Calculated properties

Formula & Symmetry & Theory & Remark & Energy of mixing from Sr5N2S2 and Ba5N2S2 in the C2/m structure [meV/atom] \\
\hline
monoclinic SrBa$_{4}$N$_{2}$S$_{2}$ & C2/m & AM05 & doubtful: it includes the strain energy of another functional's geometry & 6.361 \\